First-principles data

TaSe2 [R-3m, #166], -0.8% equibiaxial strain in (0001)
functional: OFR2
density of states within about 0.2 eV of the Fermi level: 0.538 states/eV per atom
mean Fermi velocity: 4.950 10⁵ m/s

PtAg [Fd-3m]
functional: r2SCAN+SOC
remark: doubtful
density of states within about 0.2 eV of the Fermi level: 0.474 states/eV per atom

RhNi4 [I4/mmm, #139]
functional: DFT-LDA
density of states within about 0.2 eV of the Fermi level: 1.741 states/eV per atom
spin polarisation near the Fermi level: -42.84 %
largest spin moment on one atom: 0.637 μB
orbital moment of the most magnetic element: 0.048 μB

NbF4 [I4/mmm, #139], +3% equibiaxial strain in (001)
functional: rVV10
density of states within about 0.2 eV of the Fermi level: 0.502 states/eV per atom
energy relative to the unstrained cell: 19.53 meV/atom
mean in-plane stress, positive in tension: 7.412 GPa

Co2PtNi [P4/mmm, #123], -0.8% equibiaxial strain in (001)
functional: PBEsol+SOC
density of states within about 0.2 eV of the Fermi level: 1.038 states/eV per atom
largest spin moment on one atom: 1.733 μB
largest orbital moment on one atom, in size: 0.090 μB

Ti6PtIn [Pm-3], at 6 GPa
functional: rev-vdW-DF2
density of states within about 0.2 eV of the Fermi level: 1.172 states/eV per atom

CoPd7Si2 [I4/mmm, #139]
functional: r²SCAN
remark: doubtful
density of states within about 0.2 eV of the Fermi level: 0.555 states/eV per atom
spin polarisation near the Fermi level: -53.64 %

CuO [R3m, #160], under biaxial strain of +2.4% in the (0001) plane, other dimensions fixed
functional: GGA-PBEsol
density of states within about 0.2 eV of the Fermi level: 1.270 states/eV per atom
energy relative to the unstrained cell: 10.88 meV/atom
mean in-plane stress, positive in tension: 6.577 GPa

PdNb2S6 [C2/m, #12], -1% uniaxial deformation along [010]
functional: r2SCAN+rVV10
density of states within about 0.2 eV of the Fermi level: 0.158 states/eV per atom

hcp La [P63/mmc]
functional: MVS
density of states within about 0.2 eV of the Fermi level: 1.704 states/eV per atom
mean Fermi velocity: 3.941 10⁵ m/s

Mg2Sc2Pt3 [R-3m, #166], +3% equibiaxial strain in (0001)
functional: r²SCAN
density of states within about 0.2 eV of the Fermi level: 0.549 states/eV per atom
energy relative to the unstrained cell: 19.69 meV/atom
mean in-plane stress, positive in tension: 5.594 GPa

MoWPt4 [C2/m, #12], -0.8% equibiaxial strain in (100)
functional: MGGAC
density of states within about 0.2 eV of the Fermi level: 0.541 states/eV per atom

sudovikovite (PtSe2), strained +5.4% in shear between [1-100] and [11-20]
functional: vdW-DF2
density of states within about 0.2 eV of the Fermi level: 0.098 states/eV per atom
energy relative to the unstrained cell: 8.480 meV/atom
shear stress: 2.124 GPa

Co5Cu2 [Immm]
functional: HSEsol
density of states within about 0.2 eV of the Fermi level: 0.275 states/eV per atom
spin polarisation near the Fermi level: -30.43 %
largest spin moment on one atom: 2.096 μB

WMoRuNi [Pmm2]
functional: WC
density of states within about 0.2 eV of the Fermi level: 0.963 states/eV per atom
mean Fermi velocity: 3.431 10⁵ m/s

hexagonal Pd2Ge
functional: r2SCAN+rVV10
density of states within about 0.2 eV of the Fermi level: 0.213 states/eV per atom

Ta2Co3NiSi4 [P-4m2, #115], fixed Hf2Co3NiSi4 cell
functional: r²SCAN
remark: doubtful: the cell isn't fully relaxed
density of states within about 0.2 eV of the Fermi level: 0.530 states/eV per atom
spin polarisation near the Fermi level: 13.35 %
largest spin moment on one atom: 0.890 μB
orbital moment of the most magnetic element: 0.018 μB

SnGe4Pb [P3m1, #156]
functional: DFT-LDA
density of states within about 0.2 eV of the Fermi level: 0.133 states/eV per atom

Ti2ZrSe2Te4 [P3m1, #156], +1.6% equibiaxial strain in (0001)
functional: HSE
density of states within about 0.2 eV of the Fermi level: 0.210 states/eV per atom

AuGe4CdSb4 [P2], at 3 GPa
functional: WC
density of states within about 0.2 eV of the Fermi level: 0.416 states/eV per atom

CrCo7 [P4/mmm, #123]
functional: TASK
density of states within about 0.2 eV of the Fermi level: 0.976 states/eV per atom
spin polarisation near the Fermi level: -19.45 %
largest spin moment on one atom: 2.572 μB

PtZn8 [I4/mmm, #139], +2% equibiaxial strain in (001)
functional: GGA-PBEsol
density of states within about 0.2 eV of the Fermi level: 0.265 states/eV per atom
mean in-plane stress, positive in tension: 2.269 GPa

Cr3Ni [Pm-3n, #223]
functional: AM05
density of states within about 0.2 eV of the Fermi level: 1.430 states/eV per atom

MgLuPd4In2 [R-3m, #166]
functional: LDA (VWN)
density of states within about 0.2 eV of the Fermi level: 0.370 states/eV per atom